Calculated properties

According to WC, tetragonal MgScNS [P4/mmm] has an electron band mass of 0.35 m₀.

At the PBEsol level, monoclinic Pb2SiGe2 [Cm] (in the Sn2SiGe2 lattice) (remark: without LO-TO splitting) shows a maximum zone-center phonon frequency (no LO-TO splitting) of 384 cm-1.

According to WC, orthorhombic Sn5Ge2Si3 [Imm2] (-2.4% equibiaxial strain in (100), other strain components zero) has a density of states within about 0.2 eV of the Fermi energy of 0.112 states/eV per atom.

At the r2SCAN level, rhombohedral Sr2PdCu [R3m] shows a cell length a of 4.373 angstrom, a c lattice constant of 23.42 angstrom, a calculated density of 4.435 g cm⁻³ and a mean nearest-neighbor separation of 2.858 angstrom.

At the SOGGA level, hexagonal Zn3Cu [P6_3/mmc] shows a V/N of 12.9 A^3/atom.

At the vdW-DF level, tetragonal NaAuS2 [P4/mbm] (remark: doubtful: it includes the strain energy of another functional's geometry) shows a formation energy per atom of -0.53 eV/atom.

According to r2SCAN, KZn2BO3Cl2 [R32] (remark: without LO-TO splitting) has a maximum zone-center phonon frequency (no LO-TO splitting) of 1269 cm-1.

At the r2SCAN level, In4GaPAs4 [R3m] (+4.5% biaxial strain in the (0001) plane) (remark: without LO-TO splitting) shows a maximum zone-center phonon frequency (no LO-TO splitting) of 338 cm-1.